Calculated properties

GGA-PBEsol predicts that keatite (SiO2) in #96 has a density of 2.31 g/cm³ and an energy above competing phases of 9 meV/atom. In experiments on SiO2 (hexagonal), the density is 2650 kg/m³, or 2.65 g/cm³ (298 K).
GGA-PBEsol predicts that GaZn2CuO4 in #31 has a density of 5.80 g/cm³ and an energy above competing phases of 104 meV/atom.
HSEsol gives Ti3ZrCdCa3O12 in #3 a density of 4.84 g/cm³ and an energy above competing phases of 35 meV/atom.
vdW-DF-cx gives MgNb2N2 in P-3m1 a density of 6.55 g/cm³, an energy above competing phases of 252 meV/atom and a states at Fermi level of 0.67 per eV per atom.